DFT results

Crystal	Symmetry	Case	Method	Remark	Result
BeZnSnGeP4	I-4	-	PET-OMAD-S (machine-learned potential)	-	ΔEf -0.21 eV/atom
(010)-oriented TaPd₂ surface	Immm	slab thickness = 9.6 Å	HISS	-	calculated band gap Eg 0.00 eV
CoCuAl	P21/m	(100) surface, 15.4 Å film	GGA-PBEsol	-	γ_surf 1.93 J/m²
Cu2Al	P-3m1	(10-10) surface, 7.1 Å film	HSE	-	calculated band gap Eg 0.00 eV
MoO3-II	P21/m	Y substituting for Mo, 1 in 8	rVV10	-	energy of substitution 2.06 eV
(010)-oriented Sc₃TeSe surface	P2₁/m	slab thickness = 5.8 Å	LDA	doubtful: the cell's symmetry or starting geometry may have kept it from a lower structure	density of states within about 0.2 eV of the Fermi energy 1.446 states/eV per atom
Ac2SH4	R-3m	Br substituting for S, 1 in 7	r²SCAN	-	lattice parameter along the a axis 4.205 angstrom; c-axis lattice parameter 23.08 angstrom; mean distance between the dopant and its 14 nearest neighbours 3.220 angstrom; relative change in volume per atom 1.000 %
6R-TaS₂	R3m	substitutional magnesium impurity at the tantalum site (site 1 of 2), 1 of 8 replaced	GGA-PBEsol	-	density of states within about 0.4 eV of the Fermi energy 0.410 states/eV per atom
rhombohedral Sb	-	substitutional titanium, 1 of 32 replaced	BEEF-vdW	doubtful: it includes the strain energy of another functional's geometry	energy of substitution 1.09 eV
Ba₃SrNb₂O₉	P3̄m1	-	GGA-PBEsol	-	calculated widest band gap in the vicinity of the Fermi level 3.049 eV; calculated energy of the lowest unoccupied state relative to the highest occupied state 3.049 eV
VCoGe	Pnma	-	r²SCAN	-	calculated band gap Eg 0.00 eV
Ba₂MgAu₄Zn₃	P4̄m2	neutral gold vacancy (site 3 of 3), supercell size: 30 atoms, reference: pure elements	PET-OMAD-S (machine-learned potential)	-	defect formation energy 1.60 eV
LaPdZnGe2	I-4m2	Ga substituting for Zn, 1 in 5	HSE	-	energy of substitution 0.16 eV
Mg₄NiO₅	C2/m	-	rigid-ion Morse (force field)	-	GH 103.7 GPa; E_Hill 259.2 GPa; Poisson's ratio νH in the Hill approximation 0.250; isotropic aggregate VP 8.669 km/s; aggregate shear-wave velocity VS 5.004 km/s; Debye temperature (elastic) 782.0 K
In3AlN3P	P3m1	O substituting for N (next to 1 Al), 1 in 12	r2SCAN+D4	-	density of states within about 0.4 eV of the Fermi energy 0.098 states/eV per atom
Rh6CoPt2	C2/m	(100) surface, 10.8 Å film	MACE-MPA-0 (machine-learned potential)	-	γ_surf 2.48 J/m²
(112̄0)-oriented Ti₄CuAl₃ surface	R3m	slab thickness = 4.3 Å	optB88-vdW	-	work function 3.51 eV
CsIO₃	Pmn2₁	substitutional titanium impurity at the iodine site, 1 of 6 replaced	r2SCAN-L	-	net spin magnetisation per cell 1 μ_B; maximum local spin moment 0.484 μ_B
BiSb₃Te₃	C2/m	-	rVV10	-	lattice parameter along the a axis 7.689 angstrom; lattice parameter b 4.436 angstrom; c-axis lattice parameter 28.45 angstrom
Pt₄SSe₅Te₂	P3m1	substitutional arsenic impurity at the tellurium site (site 1 of 2), 1 of 6 replaced	r2SCAN+D3(BJ)	-	lattice parameter along the a axis 3.788 angstrom; c-axis lattice parameter 20.24 angstrom; mean distance between the dopant and its 3 nearest neighbours 2.479 angstrom; relative change in volume per atom -1.396 %
stannite Ag₂CdGeSe₄	-	substitutional magnesium impurity at the silver site, 1 of 8 replaced	SevenNet-l3i5 (machine-learned potential)	-	energy of substitution -2.01 eV
(112̄0)-oriented LaIrNi₂ surface	R3m	slab thickness = 4.2 Å	r²SCAN	-	calculated band gap Eg 0.00 eV
Cs2NbOCl5	I4mm	Br substituting for Cl (site 1 of 2), 1 in 20	rMS-RPBEl	doubtful: it includes the strain energy of another functional's geometry	energy of substitution 0.35 eV
Bi₃InS₆	Cmc2₁	-	r²SCAN	-	lattice parameter along the a axis 11.14 angstrom; lattice parameter b 13.80 angstrom; c-axis lattice parameter 6.672 angstrom